HSE06 on r2SCAN geometries predicts that a Ga atom (neighbours O at 1.79, 1.87 and 1.87 Å; nearest metal Zn at 2.76 Å; 1.72 Å from the defect) with the most spin in its sphere at an O vacancy (charge +1; the missing O was bonded to 2 Ga and 1 Zn; nearest metals Ga at 1.7 Å, Zn at 1.9 Å, In at 2.8 Å, Ga at 2.8 Å and In at 3.4 Å) in InGaZnO₄ in the amorphous phase (remark: a learned potential made the glass; this form is never the stable one in HSE06) has a Ns↑ − Ns↓ in the atom's PAW sphere of 0.081 electrons, a p-electron spin moment of the atom within its PAW sphere of 0.116 electrons and a spin-up minus spin-down d occupation in the atom's PAW sphere of 0.013 electrons. HSE06 on r2SCAN geometries predicts that an O atom (neighbours Ga at 1.90 Å (which has 4 O), In at 2.11 Å (4 O), In at 2.17 Å (5 O); 2.44 Å from the defect) at an O vacancy (charge +1; the missing O was bonded to 3 In and 1 Zn; nearest metals In at 2.1 Å, Zn at 2.2 Å, In at 2.3 Å, In at 2.5 Å and Ga at 3.3 Å) in a-InGaZnO (In:Ga:Zn = 2:1:1) (remark: a learned potential made the glass; it may ionize in a larger cell; this form is never the stable one in HSE06) has a Ns↑ − Ns↓ in the atom's PAW sphere of 0.012 electrons and a p-electron spin moment of the atom within its PAW sphere of 0.020 electrons. LAK on r2SCAN geometries gives an In atom (neighbours O at 2.14, 2.16, 2.17, 2.18, 2.24 and 2.31 Å; nearest metal Zn at 3.04 Å; 4.23 Å from the defect) at interstitial H (charge 0; as H on metal; nearest metals Zn at 1.7 Å, In at 2.1 Å, In at 2.5 Å, Zn at 2.9 Å and Zn at 3.0 Å) in amorphous In-Zn-O with In:Zn = 1:2 (remark: a learned potential made the glass; the structure isn't a minimum in HSE06; this form is never the stable one in HSE06) a Ns↑ − Ns↓ in the atom's PAW sphere of -0.002 electrons, a p-electron spin moment of the atom within its PAW sphere of -0.001 electrons and a spin-up minus spin-down d occupation in the atom's PAW sphere of 0.001 electrons. HSE06 on r2SCAN geometries gives an O atom (neighbours Ga at 1.93 Å (which has 3 O), Zn at 1.99 Å (4 O), Zn at 2.00 Å (4 O), Zn at 2.08 Å (3 O); 2.46 Å from the defect) at an O vacancy holding one H (charge 0; as H on metal; the missing O was bonded to 1 Ga and 3 Zn; nearest metals Zn at 1.7 Å, Zn at 1.9 Å, Zn at 2.3 Å, Ga at 2.7 Å and Zn at 3.3 Å) in amorphous Ga-Zn oxide (Ga:Zn = 1:2) (remark: a learned potential made the glass; this form is never the stable one in HSE06) a Ns↑ − Ns↓ in the atom's PAW sphere of 0.008 electrons and a p-electron spin moment of the atom within its PAW sphere of 0.056 electrons. DFT-r2SCAN predicts that an O atom (neighbours Ga at 1.83 Å (which has 4 O), Ga at 1.87 Å (3 O), Zn at 2.04 Å (4 O); 3.02 Å from the defect) at an O vacancy (charge +1; the missing O was bonded to 3 Ga; nearest metals Ga at 1.9 Å, Ga at 2.3 Å, Zn at 2.8 Å, Ga at 3.0 Å and Zn at 3.4 Å) in amorphous Ga-Zn oxide (Ga:Zn = 1:1) (remark: a learned potential made the glass; this form is never the stable one in HSE06) has a Ns↑ − Ns↓ in the atom's PAW sphere of 0.009 electrons and a p-electron spin moment of the atom within its PAW sphere of 0.050 electrons. LAK on r2SCAN geometries predicts that a Ga atom (neighbours O at 1.87, 1.90, 1.92, 2.01 and 2.02 Å; nearest metal Ga at 2.88 Å; 5.08 Å from the defect) at an O vacancy (charge +1; the missing O was bonded to 1 In, 2 Ga and 1 Zn; nearest metals Ga at 1.8 Å, In at 2.4 Å, Ga at 2.4 Å, Zn at 2.4 Å and Ga at 3.5 Å) in a-InGaZnO (In:Ga:Zn = 1:2:1) (remark: a learned potential made the glass; this form is never the stable one in HSE06) has a Ns↑ − Ns↓ in the atom's PAW sphere of 0.003 electrons, a p-electron spin moment of the atom within its PAW sphere of 0.002 electrons and a spin-up minus spin-down d occupation in the atom's PAW sphere of 0.001 electrons. HSE06 on r2SCAN geometries gives a Ga atom (neighbours O at 1.85, 1.85, 1.86, 1.89 and 2.29 Å; nearest metal Ga at 3.00 Å; 3.01 Å from the defect) at interstitial H (charge 0; as H on metal; nearest metals Ga at 2.0 Å, Ga at 2.4 Å, Ga at 2.9 Å, Ga at 3.0 Å and Ga at 3.0 Å) in amorphous Ga-Zn oxide (Ga:Zn = 5:1) (remark: a learned potential made the glass; this form is never the stable one in HSE06) a Ns↑ − Ns↓ in the atom's PAW sphere of -0.001 electrons, a p-electron spin moment of the atom within its PAW sphere of -0.001 electrons and a spin-up minus spin-down d occupation in the atom's PAW sphere of 0.001 electrons. DFT-r2SCAN gives an O atom (neighbours Ga at 1.86 Å (which has 4 O), Ga at 1.87 Å (3 O), Zn at 2.10 Å (5 O); 3.18 Å from the defect) at an O vacancy (charge +1; the missing O was bonded to 2 Ga and 1 Zn; nearest metals Ga at 1.7 Å, Zn at 2.6 Å, Zn at 3.1 Å, Ga at 3.2 Å and Zn at 3.5 Å) in a-InGaZnO (In:Ga:Zn = 1:3:6) (remark: a learned potential made the glass; this form is never the stable one in HSE06) a Ns↑ − Ns↓ in the atom's PAW sphere of 0.008 electrons and a p-electron spin moment of the atom within its PAW sphere of 0.043 electrons. DFT-r2SCAN gives an In atom (neighbours O at 2.10, 2.12, 2.14, 2.24, 2.46 and 2.50 Å; nearest metal Zn at 3.05 Å; 4.4 Å from the defect) at an O vacancy (charge +1; the missing O was bonded to 1 In and 2 Zn; nearest metals Zn at 1.6 Å, Zn at 1.7 Å, Zn at 2.7 Å, In at 3.0 Å and In at 3.1 Å) in amorphous In-Ga-Zn oxide (In:Ga:Zn = 1:1:4) (remark: a learned potential made the glass; it may ionize in a larger cell; this form is never the stable one in HSE06) a Ns↑ − Ns↓ in the atom's PAW sphere of 0.001 electrons, a p-electron spin moment of the atom within its PAW sphere of 0.000 electrons and a spin-up minus spin-down d occupation in the atom's PAW sphere of 0.000 electrons. LAK on r2SCAN geometries predicts that an In atom (neighbours O at 2.03, 2.04, 2.09 and 2.15 Å; nearest metal In at 3.22 Å; 2.35 Å from the defect) at an O vacancy (charge +1; the missing O was bonded to 2 In and 2 Zn; nearest metals Zn at 1.7 Å, In at 2.1 Å, Zn at 2.3 Å, In at 2.4 Å and In at 3.8 Å) in amorphous In-Ga-Zn oxide (In:Ga:Zn = 3:1:1) (remark: a learned potential made the glass; it may ionize in a larger cell; this form is never the stable one in HSE06) has a Ns↑ − Ns↓ in the atom's PAW sphere of 0.002 electrons, a p-electron spin moment of the atom within its PAW sphere of -0.002 electrons and a spin-up minus spin-down d occupation in the atom's PAW sphere of 0.000 electrons. LAK on r2SCAN geometries gives a Ga atom (neighbours O at 1.82, 1.84 and 1.89 Å; nearest metal Ga at 2.88 Å; 1.65 Å from the defect) with the most spin in its sphere at an O vacancy (charge +1; the missing O was bonded to 1 In and 3 Ga; nearest metals Ga at 1.6 Å, Ga at 1.8 Å, Ga at 2.3 Å, In at 2.4 Å and Ga at 3.2 Å) in a-InGaZnO (In:Ga:Zn = 1:3:2) (remark: a learned potential made the glass; this form is never the stable one in HSE06) a Ns↑ − Ns↓ in the atom's PAW sphere of 0.035 electrons, a p-electron spin moment of the atom within its PAW sphere of 0.064 electrons and a spin-up minus spin-down d occupation in the atom's PAW sphere of 0.019 electrons. DFT-r2SCAN predicts that an In atom (neighbours O at 2.13, 2.13, 2.21, 2.21 and 2.30 Å; nearest metal Ga at 3.12 Å; 4.55 Å from the defect) at an O vacancy (charge +1; the missing O was bonded to 3 Ga; nearest metals Ga at 1.8 Å, Ga at 2.5 Å, Ga at 2.7 Å, In at 3.0 Å and Ga at 3.3 Å) in amorphous In-Ga-O with In:Ga = 1:1 (remark: a learned potential made the glass; it may ionize in a larger cell; this form is never the stable one in HSE06) has a Ns↑ − Ns↓ in the atom's PAW sphere of 0.005 electrons, a p-electron spin moment of the atom within its PAW sphere of 0.001 electrons and a spin-up minus spin-down d occupation in the atom's PAW sphere of 0.000 electrons.